Simulation summary

Task: estimate the r2SCAN result for monoclinic Fr4Mg2Se3S (space group No. 8).
Answer: direction-averaged hole mass m_h (harmonic mean) 1.454 m₀

Task: estimate the SOGGA11 result for monoclinic C6H4N2Se (space group No. 14) (remark: doubtful).
Answer: direction-averaged hole mass m_h (harmonic mean) 5.371 m₀

Task: estimate the r2SCAN result for rhombohedral ordered ZnSe0.8Te0.2 (space group No. 160).
Answer: direction-averaged hole mass m_h (harmonic mean) 0.313 m₀

Q: What does r2SCAN give for orthorhombic Mg2ZnHgTe4 (space group No. 38)?
A: The direction-averaged hole mass m_h (harmonic mean) is 0.247 m₀ and the energy relative to the Pm ordering is -0.376 meV atom⁻¹.

Task: estimate the r2SCAN result for K3TaSeTe3 (space group R3m) (+1% uniaxial strain along [0001]).
Answer: direction-averaged hole mass m_h (harmonic mean) 0.710 m₀

Task: estimate the LDA result for tetragonal LiMgBN2 (space group No. 119).
Answer: direction-averaged hole mass m_h (harmonic mean) 1.138 m₀, G_VRH 20.18 GPa, Hill-averaged Young's modulus 55.98 GPa, elastic stiffness coefficient c11 108.7 GPa and elastic stiffness coefficient c12 55.70 GPa

Task: estimate the mTASK result for RuN3O3Br (space group P63mc) (remark: doubtful).
Answer: direction-averaged hole mass m_h (harmonic mean) 2.799 m₀

Task: estimate the r2SCAN result for monoclinic Cs4Pb4I3Cl9 (space group No. 6).
Answer: direction-averaged hole mass m_h (harmonic mean) 1.768 m₀